Task: estimate the GGA-PBEsol result for Sn₄CO [P2/m, No. 10].
Answer: density of states within about 0.2 eV of the Fermi level 0.299 states/eV per atom, shear modulus (Hill average) 14.07 GPa, Young's modulus (Hill average) 38.89 GPa, Poisson's ratio (Hill average) 0.382, longitudinal speed of sound in a polycrystal 3.186 km/s and transverse speed of sound in a polycrystal 1.393 km/s

Q: What does GGA-PBEsol give for MgZnO₂ [C2/m, No. 12]?
A: The volume is 9.5 Å³/atom.

Task: estimate the r²SCAN-L result for RbAg₂F₃ [Immm, No. 71].
Answer: mean electron effective mass 0.49 m_e

Task: estimate the GGA-PBEsol result for In₅NP₃As [R3m, No. 160].
Answer: elastic constant C44 26.16 GPa, Poisson's ratio (Hill average) 0.317, Vickers hardness (empirical estimate) 4.356 GPa, longitudinal speed of sound in a polycrystal 4.519 km/s, transverse speed of sound in a polycrystal 2.341 km/s and elastic Debye temperature 271.0 K

Q: What does GGA-PBEsol give for Ba₂SrNAs [P4/mmm, No. 123]?
A: The elastic constant C44 is 30.76 GPa, the Poisson's ratio (Hill average) is 0.225, the longitudinal speed of sound in a polycrystal is 4.052 km/s, the transverse speed of sound in a polycrystal is 2.413 km/s and the elastic Debye temperature is 258.8 K.

Q: What does GGA-PBEsol give for BaMnWO6 [P312] (+2% uniaxial strain along [11-20], other dimensions held)?
A: The net magnetic moment is 0.33 μB/atom.

Q: What does PET-OMat-S (machine-learned potential) give for GaAl2PAs2 [I-4m2]?
A: The elastic constant C44 is 52.74 GPa, the Poisson's ratio (Hill average) is 0.251, the Vickers hardness (empirical estimate) is 6.252 GPa, the longitudinal speed of sound in a polycrystal is 5.787 km/s, the transverse speed of sound in a polycrystal is 3.337 km/s and the elastic Debye temperature is 389.8 K.

Task: estimate the r²SCAN+D3(BJ) result for CsRbHfCl₂I₄ [Cm, No. 8] (remark: doubtful).
Answer: hole mass (harmonic mean over directions) 1.316 m_e